First-principles data

Formula & Space group & System & Functional & Remark & E_d (any lasting lattice damage) [eV] & E_d (Frenkel defect, not necessarily of the primary knock-on atom) [eV] \\
\hline
silicon & Fd-3m, cubic & lattice Si atom given an initial recoil energy, [0.83 -0.98 -1] recoil in a 144-atom cell at 0 K, 4-fold Si coordination, launched 5° from the vector to a bonded neighbour, initial line of flight passing 0.2 Å from the Si atom 2.4 Å ahead & r2SCAN molecular dynamics & not checked against measurements; may be too low, as the damage wasn't relaxed & 13.7 & 13.7 \\